The reaction Ga* + 3 F* + H2O(g) → Ga vacancy + GaF2(OH)(g) + HF(g) at a top Ga atom (originally bonded to 5 F) on fivefold site of GaF₃(011̄2) (simulation cell with a 2.01 nm² cross-section parallel to the surface) was studied in ωB97M-V//r2SCAN+rVV10 (remark: r2SCAN+rVV10 missed its lab check on which materials etch), where its overall reaction energy per atom removed equals 4.71 eV.

Within r2SCAN+rVV10, the reaction Al* + 3 F* + pyridine(g) → Al vacancy + AlF3(py)(g) (py = pyridine) at a top Al atom (originally bonded to 5 F) on a-AlF₃ (simulation cell with a 1.39 nm² cross-section parallel to the surface) (remark: not checked against measurements; one site of one small amorphous model) is found to have an overall reaction energy per atom removed of 2.38 eV.